First-principles data

## ZrAuGe2 in P4/nmm
BLYP results
average volume per atom: 19.8 Å^3/atom

## CdGe₂Sb₄Zn in I4̄
HSE06 hybrid DFT results
average volume per atom: 30.1 Å^3/atom